First-principles data

* RuAl (CsCl prototype), Σ5 (310)[001] symmetric tilt GB, Sn on Al site, substitutional at an Al site 2.5 Å from the GB plane, one solute per 0.84 nm²: DFT-r2SCAN (remark: not checked against measurements) solute segregation energy, referenced to a substitutional site in bulk RuAl (negative values favour segregation) 0.18 eV